DFT results

crystal; symmetry; system; method; remark; result
CuAlO2; P4mm, #99; -; DFT (LDA); -; mean Fermi velocity 1.796 10⁵ m/s
Ru3Ir; Pmm2, #25; -; DFT-PBEsol; doubtful; mean Fermi velocity 5.453 10⁵ m/s
1T-TiSe2; -; -1% biaxial strain in the (0001) plane; rev-vdW-DF2; -; "mean Fermi velocity 3.965 10⁵ m/s; energy relative to the unstrained cell 2.105 meV/atom; mean in-plane stress, positive in tension -1.335 GPa"
CsCl-type MgPd; -; -; DFT (LDA); doubtful; mean Fermi velocity 6.442 10⁵ m/s